Computed values

r²SCAN+rVV10 gives Li2CrCl4 in Cmmm a maximum on-site magnetic moment of 3.43 Bohr magnetons, a magnetization of 0.00 T and a magnetic energy difference ΔE = E_other − EFM (lowest-energy other order) of -18 meV per magnetic atom. r2SCAN predicts that ScReC₂ in #62 has an E_form of -0.34 eV per atom. HSE06 predicts that Na₂SeO₄ in #70 has a calculated minimum direct band gap of 5.72 eV. HSE06 gives BaYCuS₃ in #63 a calculated minimum direct band gap of 2.36 eV. r²SCAN+rVV10 predicts that UOCl4 in I4/m has a magnetic moment of 0.00 Bohr magnetons per atom. PBE gives Fe₆Ni₂N in #139 a calculated band gap of 0.00 eV. r2SCAN gives Li₃BeF₅ in #113 an E_form of -3.27 eV per atom. HSE06 gives Cr₆ThO₈ in #65 a calculated minimum direct band gap of 2.98 eV, a ρ of 5.96 g/cm³ and an energy above the lowest-energy combination of other phases of 91 meV per atom. r2SCAN predicts that ordered CsGe₀.₂₅Si₀.₇₅ in #9 has a magnetic moment of 0.00 Bohr magnetons per atom. rev-vdW-DF2 predicts that YAuTe₂ in #12 has a mean atomic volume of 31.9 Å^3/atom. LDA predicts that CsInTe3 in P21/c (compare: mixture) has a DFT-LDA atomic volume of 38.10 Å^3/atom and an E_f (LDA) of -0.537 eV per atom. r²SCAN+U gives CaFe₃Ti₄O₁₂ in #204 a mean atomic volume of 10.5 Å^3/atom.